First-principles data

[B3LYP-D4/C-PCM] first intermediate in the aqueous cleavage of the Si-H bond of Si(OH)3-H by water (helped by NH3), 3 further explicit waters, etchant at 1 mol/L, associative path; at this point: adduct: internuclear distance of the scissile Si–H bond to the leaving group = 1.543 Å
[r2SCAN molecular dynamics] disilicon dinitride oxide, Si PKA, sinoite structure, c < b < a, PKA bonded to 3 N and 1 O, 200-atom cell, 0 K, launched about 3° off one of its bond axes, towards that neighbour, 3° from the nearest bond direction, 97° from c, impact parameter 0.1 Å to the O atom 1.6 Å ahead: max. KE of any other atom (E_PKA = 32.6 eV) = 18.4 eV, max. KE of any other atom (E_PKA = 35.7 eV) = 20.6 eV
[optB88-vdW//rev-vdW-DF2] the reaction Al(C2H5)2(acac)* → Al(C2H5)2* + acac* on Al-terminated Ni2Al3(10-11), acac: acetylacetonate (remark: the same calculation in rev-vdW-DF2 missed its lab check; no saddle was found on the path): Ea along the proposed path (from the adsorbed reactant) = 1.11 eV, barrier along the proposed path, relative to the gas-phase reactant = -1.81 eV
[DFT-r2SCAN] amorphous multicomponent oxide with In, Ga and Zn cations in a mole ratio of 3:2:1, O atom (of a hydroxyl; neighbours In at 2.20 Å (which has 6 O), In at 2.21 Å (5 O); H at 1.002 Å; 1.0 Å from the defect) at interstitial H (charge +1; as a hydroxyl; nearest metals In at 2.4 Å, In at 2.6 Å, Ga at 3.0 Å, In at 3.1 Å and In at 3.3 Å) (remark: such values missed their lab check; a learned potential made the glass): ¹⁷O quadrupolar coupling constant C_Q = 4.88 MHz, electric field gradient asymmetry parameter = 0.60